{"formula": "orthorhombic Tl6SiGeF14", "sg": "Cmmm", "case": "6 GPa", "xc": "PBEsol", "remark": "doubtful", "electron effective mass m* [m0]": 0.47}
{"formula": "orthorhombic SnPbCsI5", "sg": "Fmmm", "xc": "PBE", "remark": "doubtful", "electron effective mass m* [m0]": 0.34}
{"formula": "monoclinic Nb2O5", "sg": "P2/m", "case": "under uniaxial strain of -2% in the [010] direction", "xc": "PBEsol", "electron effective mass m* [m0]": 0.92, "experiment": "unstrained Nb2O5 (phase not stated): electron mass 3 m_e (density-of-states)"}
{"formula": "cubic HgLu2S4", "sg": "Fd-3m", "xc": "PBE", "electron effective mass m* [m0]": 0.09}
{"formula": "trigonal ordered Sn0.125Si0.875C", "sg": "P3m1", "case": "-2.4% (0001) biaxial strain", "xc": "r2SCAN+SOC", "electron effective mass m* [m0]": 0.39}
{"formula": "hexagonal Pt2SrBaO6", "sg": "P-6m2", "xc": "r²SCAN", "electron effective mass m* [m0]": 0.94}
{"formula": "GeSiS2Se2", "sg": "P1", "case": "P1 order with 58% unlike pairs", "xc": "optB88-vdW", "electron effective mass m* [m0]": 0.50}
{"formula": "triclinic SnGeS3Se", "sg": "P1", "case": "+1.5% (001) biaxial strain", "xc": "r²SCAN", "electron effective mass m* [m0]": 0.40}
{"formula": "monoclinic MoMgPb2O6", "sg": "C2/m", "xc": "PBE", "electron effective mass m* [m0]": 1.01}
{"formula": "tetragonal CaLi2GeO4", "sg": "I-42m", "case": "-0.5% (001) biaxial strain", "xc": "PBE", "electron effective mass m* [m0]": 0.48}
{"formula": "Sn3Ge3Si6N16", "sg": "P1", "xc": "LDA", "electron effective mass m* [m0]": 0.36}
{"formula": "spinel Rh2CdO4", "xc": "revPBE", "electron effective mass m* [m0]": 0.55}
{"formula": "SiO2", "sg": "Pccn", "case": "+3% biaxial strain in the (100) plane, other dimensions held", "xc": "optB88-vdW", "electron effective mass m* [m0]": 0.54, "experiment": "SiO2 (amorphous): electron mass 0.5 m_e (film, tunnelling effective mass, thermally grown thin oxide, Fowler-Nordheim tunnelling)"}
{"formula": "monoclinic Al3Ga3As2Sb4", "sg": "Cm", "case": "-0.8% (100) biaxial strain", "xc": "r²SCAN", "electron effective mass m* [m0]": 0.15}
{"formula": "monoclinic ordered Hf0.5Zr0.5O2", "sg": "Pc", "xc": "PBE", "electron effective mass m* [m0]": 1.63}
{"formula": "tetragonal Hf2CaSrO6", "sg": "I-42m", "xc": "PBEsol", "electron effective mass m* [m0]": 0.83}
{"formula": "monoclinic SnGeSi2O8", "sg": "C2", "xc": "PBE+D3(BJ)", "electron effective mass m* [m0]": 0.56}
{"formula": "orthorhombic AlInCu2O4", "sg": "Imm2", "case": "+0.5% (100) biaxial strain", "xc": "PBE", "electron effective mass m* [m0]": 0.51}
{"formula": "trigonal ScLaO3", "sg": "P3m1", "xc": "PBE", "electron effective mass m* [m0]": 1.04}
{"formula": "tetragonal SnPb2O4", "sg": "P4_2/mbc", "case": "4 GPa", "xc": "PBE", "electron effective mass m* [m0]": 0.30}
{"formula": "orthorhombic ordered W0.25Mo0.75Te2", "sg": "Imm2", "xc": "rev-vdW-DF2", "remark": "doubtful", "electron effective mass m* [m0]": 0.47}
{"formula": "tetragonal Pb2Cs2Cl3Br3", "sg": "P-4m2", "xc": "PBE", "electron effective mass m* [m0]": 0.25}
{"formula": "HfSiC2", "sg": "R3m", "case": "on the lattice of TiSiC2", "xc": "PBE", "remark": "doubtful", "electron effective mass m* [m0]": 0.47}
{"formula": "orthorhombic WSnO5", "sg": "Pmn2_1", "xc": "PBEsol", "electron effective mass m* [m0]": 0.64}
{"formula": "PbCsCl2Br perovskite", "sg": "P4/mmm", "case": "under uniaxial strain of -3% in the [100] direction", "xc": "PBE", "electron effective mass m* [m0]": 0.22}
{"formula": "rhombohedral Al3In2Sc2N7", "sg": "R3m", "case": "-3% (0001) biaxial strain", "xc": "PBEsol", "electron effective mass m* [m0]": 0.47}
{"formula": "rhombohedral NbVLi2O6", "sg": "R-3", "xc": "r²SCAN", "remark": "doubtful", "electron effective mass m* [m0]": 0.62}
{"formula": "rhombohedral NaAsF6", "sg": "R-3", "xc": "r²SCAN", "electron effective mass m* [m0]": 0.78}
{"formula": "Na5AgF6", "sg": "P2/m", "case": "+2.4% uniaxial strain along [100]", "xc": "PBE", "electron effective mass m* [m0]": 0.69}
{"formula": "monoclinic ZrSi5N8", "sg": "Pm", "xc": "PBE", "electron effective mass m* [m0]": 1.10}
{"formula": "orthorhombic Zn2MgTe3", "sg": "Imm2", "xc": "mBJ", "electron effective mass m* [m0]": 0.19}
{"formula": "rhombohedral FeBiO3", "case": "+0.75% (0001) biaxial strain", "xc": "PBEsol", "electron effective mass m* [m0]": 4.31}